We ran r2SCAN+rVV10 on the etch step *Ti + *NH2 + HF(g) → *Ti-F + NH3(g) (HF turning NH2 into NH3; once the site has reacted with 1 HF) on TiN(111), with a full layer of NH in the places of the next N (surface unit cell of 0.93 nm²) and found that its difference in zero-point energy between the transition state and the adsorbed state (TS minus adsorbed) is 0.00 eV, its ZPE correction to the transition-state energy (vs. separated reactants) is 0.08 eV, its zero-point energy contribution to the adsorption energy prior to reaction is 0.08 eV and its ΔZPE of reaction (separated reactants → separated products) is 0.04 eV. When the etch step (*Si)GeH2(OH) → *Si(OH) + GeH2(g) (GeH2 leaving) on Si(111), with one H on each top Si atom (1.15 nm² cell) is calculated with r2SCAN+rVV10 (remark: the saddle covers only part of the step), the zero-point correction to the activation barrier is -0.04 eV.